First-principles data

r2SCAN+rVV10 gives NiSn(110) surface in Pnma, orthorhombic (9.6 Å film) a work function φ of 4.52 eV.
PBEsol predicts that HfTiN$_2$(110) surface in P4/mmm, tetragonal (6.6 Å film) has a work function φ of 2.52 eV.
r2SCAN gives C14 ScOs$_2$(10$\bar{1}$0) surface (4.5 Å film) a work function φ of 3.85 eV.
PBE gives Ga$_5$P$_2$As$_2$Sb(100) surface in I$\bar{4}$m2, tetragonal (6.0 Å film) a work function φ of 4.69 eV.
PBEsol gives PtNiSi$_2$(010) surface in Pmn2$_1$, orthorhombic (10.7 Å film) a work function φ of 4.93 eV.
As measured, MoN (phase not stated) has a work function of 5.33 eV (capacitor top electrode material). r2SCAN+D3(BJ)-ATM predicts that the (10-10) surface of MoN in P63/mmc (12.3 Å film) has a work function φ of 4.83 eV.
PBEsol predicts that the (11-20) surface of HfMoN2 in P-6m2 (4.4 Å film) has a work function φ of 3.95 eV.
MS2 gives the (11-20) surface of In2PAs in R-3m (9.8 Å film) a work function φ of 4.58 eV.
PBEsol gives the (10-10) surface of PdNi in R-3m (4.6 Å film) a work function φ of 5.04 eV.
PBEsol gives a bromine-on-selenium substitution ($\mathrm{Br_{Se}}$) in a sheet of SnSe$_2$ (12.5% Br) (remark: doubtful) a work function φ of 5.25 eV.
PBEsol gives the (100) surface of PdNiInSb in Pmn21 (3.6 Å film) a work function φ of 4.32 eV.
r2SCAN predicts that C16 Zr$_2$Ni(101) surface (6.1 Å film) has a work function φ of 3.57 eV.